First-principles data

Compound & Symmetry & Method & Bulk modulus B [GPa] \\
\hline
SnSe$_2$ & P2$_1$/c, No. 14 & r²SCAN+rVV10 & 11 \\